compound	case	method	remark	ΔE vs. Pca2_1 [meV per formula unit]
antipolar orthorhombic (Pbca) HfO2 with Al on 6.25% of the cation sites and compensating vacancies on 1.56% of the O sites, with the dopants filling adjacent cation planes in turn, normal to the polar phase's b axis	no applied stress or strain, modeled with a Hf30Al2O63 cell	r2SCAN	not checked against measurements	2.2
antipolar orthorhombic (Pbca) ZrO2 with Si on 6.25% of cation sites and uncompensated O vacancies on 1.56% of O sites	relaxed lattice parameters and positions (zero stress), one Zr30Si2O63 SQS, no configurational averaging	LDA	not checked against measurements	11.2
tetragonal (P42/nmc) Hf0.5Zr0.5O2 with Pb on 9.38% of the cation sites and compensating vacancies on 4.69% of the O sites	stress-free, one quasi-random Zr15Hf14Pb3O61 cell	LDA	the same calculation in r2SCAN+rVV10 missed its lab check; the tetragonal cell is distorted, and is tetragonal only on average	-26.2
centrosymmetric orthorhombic (Pbcn) HfO2 with Er dopants on 6.25% of the metal sites and dopant-compensating vacancies on 1.56% of the O sites	relaxed lattice parameters and positions (zero stress), one Hf30Er2O63 SQS, no configurational averaging	PBEsol	not checked against measurements	86.5
tetragonal (P42/nmc) Hf0.25Zr0.75O2 doped with 6.25 at.% Ce (cation basis)	relaxed lattice parameters and positions (zero stress), one Zr23Hf7Ce2O64 SQS, no configurational averaging	PBEsol	the same calculation in r2SCAN+rVV10 missed its lab check	24.6
(Ga, Ta) co-doped monoclinic HfO2 (P21/c) with 12.5% Ga and 12.5% Ta on the cation sites	relaxed lattice parameters and positions (zero stress), one Hf24Ga4Ta4O64 SQS, no configurational averaging	r2SCAN	not checked against measurements	-60.1
beryllium-doped Hf0.5Zr0.5O2, antipolar orthorhombic phase (Pbca), 9.38% of cation sites doped, 4.69% of oxygen sites vacant as compensation	relaxed lattice parameters and positions (zero stress), one Zr15Hf14Be3O61 SQS, no configurational averaging	LDA	not checked against measurements	-17.4
tetragonal (P42/nmc) HfO2 doped with 12.5 at.% Te (cation basis)	relaxed lattice parameters and positions (zero stress), one Hf28Te4O64 SQS, no configurational averaging	PBEsol	the same calculation in r2SCAN+rVV10 missed its lab check; the tetragonal cell is distorted, and is tetragonal only on average	69.7
Y-substituted Pbca Hf0.5Zr0.5O2 (6.25% of cation sites) carrying both compensating (1.56%) and uncompensated (1.56%) vacancies on the O sublattice	relaxed lattice parameters and positions (zero stress), one Hf15Zr15Y2O62 SQS, no configurational averaging	HSE06 on r2SCAN+rVV10 geometries	not checked against measurements	-3.4
C-doped monoclinic ZrO2 (P21/c) with 6.25% of cation sites substituted	relaxed lattice parameters and positions (zero stress), one Zr30C2O64 SQS, no configurational averaging	LDA	not checked against measurements	-40.5
O-deficient, Sb-doped monoclinic ZrO2 (P21/c), 18.8% of cation sites holding Sb and 4.69% of O sites empty for charge neutrality	relaxed lattice parameters and positions (zero stress), one Zr26Sb6O61 SQS, no configurational averaging	r2SCAN+rVV10	not checked against measurements	7.3
O-deficient, Al-doped monoclinic HfO2 (P21/c), 12.5% of cation sites holding Al and 3.12% of O sites empty for charge neutrality	relaxed lattice parameters and positions (zero stress), one Hf28Al4O62 SQS, no configurational averaging	PBEsol	not checked against measurements; a more distorted form of the stress-free polar phase is lower	-64.2
vacancy-compensated antipolar Pbca-ZrO2 (6.25 cation% Y, 3.12 cation% Ti, 1.56% of O sites vacant)	relaxed lattice parameters and positions (zero stress), one Zr29Y2TiO63 SQS, no configurational averaging	LDA	not checked against measurements	-8.3
aluminum and fluorine co-doped monoclinic HfO2 (P21/c) with cation-site and anion-site dopant fractions of 6.25% and 3.12% respectively	relaxed lattice parameters and positions (zero stress), one Hf30Al2O62F2 SQS, no configurational averaging	LDA	not checked against measurements	-49.4
monoclinic (P21/c) Hf0.5Zr0.5O2 with S on 3.12% of the anion sites	relaxed lattice parameters and positions (zero stress), one Hf16Zr16O62S2 SQS, no configurational averaging	PBEsol	not checked against measurements	-61.0
t-ZrO2 (space group P42/nmc) with 6.25% Si placed in adjacent cation planes in turn, the planes perpendicular to c of the polar phase	no applied stress or strain, modeled with a Zr30Si2O64 cell	HSE06 on r2SCAN+rVV10 geometries	the same calculation in r2SCAN+rVV10 missed its lab check	-54.6
antipolar o-Hf0.5Zr0.5O2 (Pbca) with C substituted at 3.12% of the cation sites	relaxed lattice parameters and positions (zero stress), one Zr16Hf15CO64 SQS, no configurational averaging	LDA	not checked against measurements	-12.4
antipolar orthorhombic (Pbca) ZrO2 with Sn on 6.25% of cation sites and uncompensated O vacancies on 1.56% of O sites	relaxed lattice parameters and positions (zero stress), one Zr30Sn2O63 SQS, no configurational averaging	r2SCAN	not checked against measurements	-3.1
(Gd, Ta) co-doped monoclinic HfO2 (P21/c) with 12.5% Gd and 12.5% Ta on the cation sites	relaxed lattice parameters and positions (zero stress), one Hf24Gd4Ta4O64 SQS, no configurational averaging	PBEsol	not checked against measurements	-37.0
tetragonal (P42/nmc) ZrO2 doped with 3.12 at.% Si (cation basis)	relaxed lattice parameters and positions (zero stress), one Zr31SiO64 SQS, no configurational averaging	r2SCAN+rVV10	this method missed its lab check	-19.8
tetragonal (P42/nmc) HfO2 with Cd on 9.38% of the cation sites and compensating vacancies on 4.69% of the O sites	stress-free, one quasi-random Hf29Cd3O61 cell	PBEsol	the same calculation in r2SCAN+rVV10 missed its lab check; the tetragonal cell is distorted, and is tetragonal only on average	-9.9
Mo:Hf0.5Zr0.5O2, monoclinic P21/c, with Mo on 12.5% and compensating vacancies on 6.25% of the cation sites	relaxed lattice parameters and positions (zero stress), one Zr14Hf12Mo4O64 SQS, no configurational averaging	HSE06 on r2SCAN+rVV10 geometries	not checked against measurements	-78.5
vacancy-compensated antipolar Pbca-ZrO2 (6.25 cation% La, 3.12 cation% Ge, 1.56% of O sites vacant)	relaxed lattice parameters and positions (zero stress), one Zr29La2GeO63 SQS, no configurational averaging	PBEsol	not checked against measurements	-6.5
antipolar orthorhombic (Pbca) ZrO2 with Ce on 12.5% of the cation sites, with the dopants filling adjacent cation planes in turn, normal to the polar phase's a axis	stress-free, Zr28Ce4O64 cell	r2SCAN+rVV10	not checked against measurements	-9.2